DFT results

Within transition-state theory on r2SCAN+rVV10, the reaction Hf(OtBu)4 → C16H35HfO4* + H* (by C-H scission; Hf(OtBu)4 = tetrakis(tert-butoxo)hafnium) at a full inhibitor layer of acetylacetone (enol) (bound by Hacac → C5H7O2* + ½ H2; 2.7 per nm²), less one molecule per cell, on clean (111) facet of Cu (surface cell area 1.48 nm², p = 10 Pa) (remark: not checked against measurements; assumes that the H is carried off; the inhibitors move aside, over an unknown barrier; with estimated vibrations) is found to have a log10 of the net rate per site in s⁻¹, ignoring competing reactions (150 °C) of -8.9, a log10 of the net rate per site in s⁻¹, ignoring competing reactions (250 °C) of -8.2 and a log10 of the net rate per site in s⁻¹, ignoring competing reactions (350 °C) of -7.8.
Within r2SCAN+rVV10, a rutile-based superlattice of TiO2 and SiO2 layered parallel to the (110) plane (2 and 2 cation planes in turn, stress-free, space group Pmma) (remark: not checked against measurements) is found to have a computed band gap of 1.68 eV.
an isolated pair of neutral Fe and Cu atoms (lowest electronic state found, relative to the separate atoms) was studied in scalar-relativistic MP2 (remark: not checked against measurements), where its interaction energy (0.6 Å apart) equals 616.7 eV, its interaction energy (0.7 Å apart) equals 347.4 eV, its interaction energy (0.8 Å apart) equals 206.6 eV, its interaction energy (0.9 Å apart) equals 125.2 eV, its interaction energy (1.1 Å apart) equals 45.67 eV and its interaction energy (1.2 Å apart) equals 29.19 eV.
Within TASK on r2SCAN geometries, InGaZnO4 (R3m) with H on 6.25% of the O sites (3.1×10²¹ cm⁻³) (crystal with Ga and Zn in separate layers, periodic array of neutral dopants, site beside 1 Ga and 3 Zn, at the undoped r2SCAN lattice, no spin-orbit coupling) (remark: not checked against measurements) is found to have a Fermi level above the conduction band edge (undoped host with as many electrons in jellium) of 1.933 eV.
An O atom (bonded to 1 In and 3 Zn; 3.74 Å from the defect) at interstitial H (charge -1; as H on metal; nearest metals Zn at 1.6 Å, In at 2.0 Å, Zn at 3.0 Å, Ga at 3.1 Å and Zn at 3.2 Å) in amorphous mixed oxide of indium, gallium and zinc in the atomic proportions 5:1:6 was studied in r²SCAN (remark: not checked against measurements; a learned potential made the glass; usually not the lowest form at this charge; without the cell's charged background, about 0.2 eV higher per unit of positive charge; with the core hole its sign may differ), where its initial-state O 1s binding-energy shift (relative to its element's mean in the defect-free film) equals 0.12 eV and its initial-state O 1s binding-energy shift (relative to the same atom without the defect) equals -0.17 eV.
Within r2SCAN-D4//ωB97M-V, the gas-phase reaction InCl2(NHEt) → InCl2(NH2) + C2H4 (remark: not checked against measurements) is found to have an activation enthalpy at 298 K (one step) of 238.8 kJ/mol.
A Si atom (in C3H9O3Si; bonded to 3 O, and to O of the surface) of the adsorbed product of the step O-H* + SiPh(OMe)3 → O-Si(OMe)3* + C6H6 on amorphous SiO2 with 4.1 OH per nm² (coverage 0.69 per nm²) was studied in r2SCAN on r2SCAN+rVV10 geometries (remark: one small patch, and a learned potential made the glass; the surface is metastable, as it has a lower form; the product may have lower forms), where its Bader charge of Si (ground state) equals 3.21 e, its Bader charge of Si (with the core hole, counting its charge) equals 3.44 e and its adsorbate's gain of Bader electrons with the core hole (which overstates the charge transfer) equals 0.21.
Within collision theory for hard spheres 5 Å across, the gas-phase abstraction Ti(N(CH3)2)4 + OH → Ti(CH3NCH2)(N(CH3)2)3 + H2O (remark: not checked against measurements; no saddle was found, and the real rate may be far lower) is found to have a log10 of an upper bound on the rate constant in cm³ molecule⁻¹ s⁻¹ (100 °C, high-pressure limit) of -9.3, a log10 of an upper bound on the rate constant in cm³ molecule⁻¹ s⁻¹ (200 °C, high-pressure limit) of -9.2, a log10 of an upper bound on the rate constant in cm³ molecule⁻¹ s⁻¹ (300 °C, high-pressure limit) of -9.2 and a log10 of an upper bound on the rate constant in cm³ molecule⁻¹ s⁻¹ (400 °C, high-pressure limit) of -9.1.
the coincidence interface of Si-terminated CoSi2(111) with Si-terminated 3C-SiC(111) (commensurate 9:13 interface supercell, rotated 13.9°, SiC strained 1.5%/1.5%) was studied in r²SCAN (remark: this method missed its lab check; an idealized interface; its electronic or magnetic state is unsure), where its work of adhesion equals 2.98 J/m².
Within r2SCAN + transition-state theory, an O vacancy in amorphous Ga2O3 (mean over samples) (remark: a learned potential made the glass; not checked against measurements) is found to have an activation energy of the defect's diffusivity (charge +2, 100 to 400 °C) of 1.68 eV.
Within rev-vdW-DF2//r2SCAN+rVV10, the reaction [C2H5O]* + MoCl5 → Cl* + [C2H5O]MoCl4 at a full inhibitor layer of ethanol (bound by EtOH + OH* → C2H5O* + H2O; 5.6 per nm²), less one molecule per cell, on Cu2O(100) with bridging OH at an areal density of 5.6/nm², standing in for copper's native oxide (A = 1.43 nm² per cell) (remark: not checked against measurements; in the adsorbed product the ligand only bridges to the surface; other bonds change too) is found to have a reaction energy (from the separated reactants to the adsorbed products) of -1.35 eV.
Within r²SCAN, interstitial H (charge -1) in amorphous In-Ga oxide (In:Ga = 1:2) (remark: not checked against measurements; a learned potential made the glass; without the cell's charged background, about 0.2 eV higher per unit of positive charge; with the core hole its sign may differ; some sites include a lasting rearrangement of the glass; most sites probably have a lower form) is found to have an initial-state O 1s binding-energy shift (averaged over the O within 4 Å of the defect, relative to the same atoms without it, mean over 8 sites) of -0.14 eV, an initial-state O 1s binding-energy shift (averaged over the O within 4 Å of the defect, relative to the same atoms without it, lowest of 8 sites) of -0.25 eV and an initial-state O 1s binding-energy shift (averaged over the O within 4 Å of the defect, relative to the same atoms without it, highest of 8 sites) of 0.03 eV.
Within PBE0-D3(BJ)//ωB97X-D3(BJ), the gas-phase ion-pair formation e⁻ + NCl3 → NCl2⁺ + Cl⁻ + e⁻ (remark: not checked against measurements) is found to have a thermochemical threshold energy at 0 K of 7.94 eV.
A Zn atom (with a share of the trapped electrons; neighbours O at 2.00, 2.01, 2.14 and 2.15 Å; nearest metal In at 2.72 Å; 5.16 Å from the defect) at an O vacancy holding one H (charge -1; as H on metal; the missing O was bonded to 2 In and 2 Ga; nearest metals Ga at 2.1 Å, In at 2.4 Å, Ga at 2.4 Å, In at 2.8 Å and In at 3.2 Å) in a-InGaZnO4 (cooling rate 270 K/ps) was studied in HSE06 on r2SCAN geometries (remark: such values missed their lab check; a learned potential made the glass; it may ionize in a larger cell; metals trap two of the electrons, and in HSE06 such forms are almost never as stable as charge +1; includes a lasting rearrangement of the glass; the sign means little, as η is near 1), where its quadrupole coupling C_Q of ⁶⁷Zn equals 15.0 MHz and its field-gradient asymmetry η equals 0.98.
an isolated slab with 6 metal-atom layers built from bulk ferroelectric Pca21 ZrO2 in the (001) orientation (P along c, 1 Cl⁻ added to the P+ surface and 1 H⁺ to the P− surface per 27 Å²) was studied in HSE06 on r2SCAN+rVV10 geometries (remark: not checked against measurements), where its surface energy (mean of both faces, relative to the crystal and free HCl at 0 K) equals 1.05 J/m², its energy relative to the bulk monoclinic (P21/c) phase and free HCl at 0 K equals 354.4 meV per cation and its energy of the crystal that it was cut from relative to the bulk monoclinic (P21/c) phase equals 62.7 meV per cation.
Within transition-state theory on r2SCAN on r2SCAN+rVV10 geometries, one HF molecule in hydrogenated amorphous silicon carbon nitride (SiCN:H) with 39 at.% H (model composition Si36N22C28H54) (remark: not checked against measurements; the glass is a bond-switching model; may hold only below about 10^-1 Pa; for the intact gas, which may also react with the glass; uncertain by an order of magnitude or more; a real film may be far more permeable; in some cells a lower path may be missing, or the barrier is only a lower bound for its path, or the top is approximate, as no saddle converged, or what the saddle joins is unconfirmed) is found to have a log10 of the permeability in mol/(m s Pa) (dilute gas, 25 °C, median over 5 cells) of -13.8.